Cu5Sn2Te7 (space group C2), r2SCAN-optimized geometry with lattice parameters b < c < a | r2SCAN+SOC (remark: without dispersion, so weakly bound layers or chains may lie too far apart) | v_F (Fermi-surface average) 4.23 ×10⁵ m/s
α-Al2O3 (space group R-3c), As_Al center, defect charge +2, concentration 1e20 cm⁻³, carrier-phonon scattering not included | PBEsol (partly with r2SCAN force constants) + T-matrix and Boltzmann transport (remark: the same calculation in r2SCAN missed its lab check on dopants that give free carriers) | ⟨τ_ph-def⁻¹⟩ at 2 THz (mass difference only) 0.30 ns⁻¹ | ⟨τ_ph-def⁻¹⟩ at 3 THz (mass difference only) 2.1 ns⁻¹ | ⟨τ_ph-def⁻¹⟩ at 4 THz (mass difference only) 11 ns⁻¹ | ⟨τ_ph-def⁻¹⟩ at 6 THz (mass difference only) 150 ns⁻¹ | ⟨τ_ph-def⁻¹⟩ at 8 THz (mass difference only) 77 ns⁻¹ | ⟨τ_ph-def⁻¹⟩ at 12 THz (mass difference only) 36 ns⁻¹